{"formula": "rock-salt KCl", "sg": "Fm-3m", "case": "neutral K vacancy, 32-atom cell", "xc": "B3LYP", "calculated max. energy gap near E_F [eV]": 5.870, "calculated HOMO-LUMO energy gap ΔE_HL [eV]": 0.782, "maximum local spin moment [μ_B]": 0.086, "measured": "undoped KCl (NaCl type, Fm-3m): band gap = 8.5 eV"}
{"formula": "PtPBr", "sg": "P3m1", "xc": "PBE+D3(BJ)", "formation energy per atom [eV atom⁻¹]": -0.29}